First-principles data

According to r²SCAN, Sc4Ni2Cu3 (P-3m1) has an absorption of a small sphere in water (400 to 700 nm) of 22 μm²/μm³ and an absorption of a small sphere in water (700 to 1350 nm) of 5.7 μm²/μm³.

At the r²SCAN level, orthorhombic Pd5AgZn6 (Cmmm, No. 65) shows an absorption of a small sphere in water (400 to 700 nm) of 28 μm²/μm³ and an absorption of a small sphere in water (700 to 1350 nm) of 4.2 μm²/μm³.

According to r²SCAN, orthorhombic Sr3Si4 (Immm, No. 71) has an absorption of a small sphere in water (400 to 700 nm) of 10 μm²/μm³ and an absorption of a small sphere in water (700 to 1350 nm) of 13 μm²/μm³.

According to r²SCAN, orthorhombic BaPd3Ge (Imma, No. 74) has an absorption of a small sphere in water (400 to 700 nm) of 18 μm²/μm³ and an absorption of a small sphere in water (700 to 1350 nm) of 7.0 μm²/μm³.

At the r²SCAN level, hexagonal ScPdIn (P-62m, No. 189) shows an absorption of a small sphere in water (400 to 700 nm) of 17 μm²/μm³ and an absorption of a small sphere in water (700 to 1350 nm) of 4.4 μm²/μm³.

According to r²SCAN, monoclinic Ca2InGa2 (C2/m, No. 12) has an absorption of a small sphere in water (400 to 700 nm) of 14 μm²/μm³ and an absorption of a small sphere in water (700 to 1350 nm) of 4.7 μm²/μm³.

According to r²SCAN, monoclinic Bi5Rh2O12 (C2/m, No. 12) has an absorption of a small sphere in water (400 to 700 nm) of 5.8 μm²/μm³ and an absorption of a small sphere in water (700 to 1350 nm) of 12 μm²/μm³.

At the r²SCAN level, hexagonal Sc6GaSb2 (P-62m, No. 189) shows an absorption of a small sphere in water (400 to 700 nm) of 16 μm²/μm³ and an absorption of a small sphere in water (700 to 1350 nm) of 5.0 μm²/μm³.